Formula	Case	Theory	Remark	Minimum segregation energy over all sites, relative to a substitutional site in bulk Mo (negative if bound) [eV]
Mn impurity in the Σ5 (001) twist GB of bcc Mo	0.99 nm² per solute atom	DFT (PBEsol)	the same calculation in r2SCAN missed its lab check	-0.74